First-principles data

cubic ZnRh$_7$ [Fm$\bar{3}$m] by DFT-LDA (remark: doubtful) → average DOS within approximately ±0.2 eV of the Fermi level 1.206 states/eV per atom
AgMnAuAsTe4 [I-4] by LAK → average DOS within approximately ±0.2 eV of the Fermi level 0.172 states/eV per atom, spin polarization near the Fermi level 52.40 %, largest local spin magnetic moment μ$_{spin}$ 4.218 Bohr magnetons
monoclinic Pb$_2$Ge$_3$C [Cm] by mTASK → average DOS within approximately ±0.2 eV of the Fermi level 0.098 states/eV per atom
ScPt6Ag [P4/mmm], +1.6% biaxial strain in the (001) plane by DFT-LDA → average DOS within approximately ±0.2 eV of the Fermi level 0.994 states/eV per atom, ΔE vs. the undeformed cell 7.051 meV/atom, average in-plane stress (σ$_{xx}$ + σ$_{yy}$)/2 (tensile > 0) 4.337 GPa
cubic GaCoRuTa [F$\bar{4}$3m], (111)-plane biaxial strain: +2% by HSE → average DOS within approximately ±0.2 eV of the Fermi level 0.249 states/eV per atom, spin polarization near the Fermi level 98.74 %, largest local spin magnetic moment μ$_{spin}$ 1.528 Bohr magnetons
GaMo$_2$C MAX phase, +0.75% strain applied along the [11$\bar{2}$0] axis by r²SCAN → average DOS within approximately ±0.2 eV of the Fermi level 0.539 states/eV per atom, ΔE vs. the undeformed cell 0.338 meV/atom, longitudinal stress in uniaxial tension (+) or compression (−) 1.396 GPa
monoclinic Ga$_3$InN$_3$Sb [Cm], (001)-plane biaxial strain: +1.2% by GGA-PBEsol (remark: doubtful) → average DOS within approximately ±0.2 eV of the Fermi level 0.172 states/eV per atom, ΔE vs. the undeformed cell 1.284 meV/atom
L12 InAg$_3$, -1.2% strain applied along the [110] axis by vdW-DF-cx → average DOS within approximately ±0.2 eV of the Fermi level 0.296 states/eV per atom, mean Fermi velocity ⟨v$_F$⟩ 12.24 10⁵ m/s, ΔE vs. the undeformed cell 0.558 meV/atom, longitudinal stress in uniaxial tension (+) or compression (−) -0.890 GPa
rhombohedral Ni$_3$PdGeSi$_3$ [R3], +2% strain along [11$\bar{2}$0], no Poisson relaxation by GGA-PBEsol → average DOS within approximately ±0.2 eV of the Fermi level 0.369 states/eV per atom, ΔE vs. the undeformed cell 3.406 meV/atom, longitudinal stress in uniaxial tension (+) or compression (−) 4.372 GPa
cubic Ru$_7$Ir [Fm$\bar{3}$m] by WC → average DOS within approximately ±0.2 eV of the Fermi level 0.965 states/eV per atom
tetragonal SnAgAu$_2$ [P4/mmm] by WC → average DOS within approximately ±0.2 eV of the Fermi level 0.275 states/eV per atom, mean Fermi velocity ⟨v$_F$⟩ 10.14 10⁵ m/s
rhombohedral TiSe$_2$ [R$\bar{3}$m], (0001)-plane biaxial strain: +1.6% by r²SCAN+rVV10 (remark: doubtful: the average over energy may be far from the value at the Fermi level itself, and can even change the other way) → average DOS within approximately ±0.2 eV of the Fermi level 0.194 states/eV per atom